Computed values

[transition-state theory on HSE06-D3(BJ)//r²SCAN+rVV10] H-terminated Si(110) (one H per surface Si atom), etch step (*Si)(*SiH)2SiCl + H2O(g) → (*Si)(*SiH)SiCl(OH) + *SiH2 (H2O breaking the Si-Si chain bond), 1.25 nm² surface cell (remark: r2SCAN+rVV10 missed its lab check on barriers): log10 of the forward rate per vacant site (s⁻¹) from the gas at a reactant partial pressure of 1 Torr and 25 °C = -37.1, log10 of the forward rate per vacant site (s⁻¹) from the gas at a reactant partial pressure of 1 Torr and 250 °C = -20.1, log10 of the forward rate per vacant site (s⁻¹) from the gas at a reactant partial pressure of 1 Torr and 600 °C = -10.9, log₁₀ of the surface reaction rate constant k (s⁻¹) from the adsorbed state at 25 °C = -31.3, log₁₀ of the surface reaction rate constant k (s⁻¹) from the adsorbed state at 250 °C = -13.5